DFT results

When a NaAlSe2(100) slab in I4/mcm (3.8 Å film) is calculated with r2SCAN+D3(BJ)-ATM, the ionization potential is 6.20 eV. We ran HSE03 on a BeZn3S2Se2(11-20) slab in R3m (5.7 Å film) and found that its ionization potential is 6.49 eV. We ran DFT (PBEsol) on neutral silicon on the carbon site (Si_C) (site 3 of 5) in Sn4Si4C5Ge3 in P1 (32-atom cell, from the pure elements) and found that its formation energy is -1.30 eV. When Cu2CdSiS3Se in Cm is calculated with HISS, the computed smallest direct gap is 2.633 eV and the hole mass (harmonic mean over directions) is 0.521 m_e. We ran HSE06 hybrid DFT on the (0001) surface of Ba3MnN3 in P63/m (13.6 Å film) (remark: doubtful: it includes the strain energy of another functional's geometry) and found that its surface energy is 0.39 J/m2. When a sulfur atom occupying a nitrogen lattice site (S_N) in Ti3TaN in Pm-3m (1 in 8) is calculated with r2SCAN-L, the density of states within about 0.4 eV of the Fermi level is 0.652 states/eV per atom. When a sheet of Tl2O in R-3m (4 layers) is calculated with PET-MAD-S 1.6+D3(BJ) (machine-learned potential), the cleavage energy is 0.36 J/m2. When beta-RbCO2 is calculated with HSE06 hybrid DFT (remark: doubtful: it includes the strain energy of another functional's geometry), the formation energy is -1.59 eV/atom.